[HSE06@PBE] WMoSSe3 in P3m1, trigonal, +3% shear deformation between [1-100] and [11-20]: computed band gap = 1.3 eV
[DFT (LDA)] TaNbCSi in R3m: computed band gap = 0.0 eV
[DFT (r2SCAN)] Al2Cu in P-3m1, trigonal, (0001) in-plane biaxial strain of +1%: computed band gap = 0.0 eV; vs lab value: unstrained Al2Cu (Al2Cu type, I4/mcm): band gap 0 eV (a metal, no gap)
[PBE+D3(BJ)] TiSn3S3Se5 in P3m1, trigonal: computed band gap = 0.2 eV
[LDA+U] Ba2VCrO6 in P4/mmm, tetragonal: computed band gap = 0.0 eV
[HSE06@PBE] GaAlSb2 in Pmc21, orthorhombic: computed band gap = 1.0 eV
[DFT (PBE)] Hf3WC4 in Pm-3m: computed band gap = 0.0 eV
[DFT (PBEsol)] Na5Cl4Br in R-3m, rhombohedral, (0001) in-plane biaxial strain of -0.75%: computed band gap = 4.1 eV